crystal & space group & system & theory & remark & surface energy [J/m2] \\
\hline
Lu2Ge2O7 & C2/m & (111) surface & r²SCAN & - & 1.25 \\
Tl2MgNiAl10F36 & P-1 & (012) surface & r²SCAN & may be polar & 0.90 \\
ordered PbHf$_{0.5}$Ti$_{0.5}$O$_{3}$(11$\bar{2}$3) surface & R3m & - & r²SCAN & - & 1.02 \\
LiThSb2 & Pbcm & (110) surface & r²SCAN+rVV10 & - & 0.86 \\
Ta6O & P-1 & (01-1) surface & r²SCAN & - & 2.64 \\
Sc$_{12}$ZnN$_{13}$(001) surface & I4/m & - & r²SCAN & - & 1.30 \\
W$_{2}$Gd$_{2}$O$_{9}$(011) surface & P2$_{1}$/c & - & r²SCAN & - & 0.95 \\
WMgC$_{2}$(01$\bar{1}$2) surface & R$\bar{3}$m & - & r²SCAN & - & 1.43 \\
Pd$_{3}$Ca$_{2}$Li(0001) surface & R$\bar{3}$m & - & r²SCAN & - & 0.97 \\
SnBiSe$_{2}$(101) surface & P4/mmm & - & r²SCAN+rVV10 & - & 0.11 \\
PtB (platinum monoboride) & P6$_{3}$/mmc & (21$\bar{3}$2) facet & r²SCAN & perhaps lowered by a distortion & 0.45 \\
RuP & P-1 & (101) surface & r²SCAN & perhaps lowered by a distortion & 1.52 \\